Compound & Symmetry & Theory & Formation enthalpy [eV/atom] \\
\hline
Tl4SnSe4 & P21/c & r²SCAN+rVV10 & -0.5 \\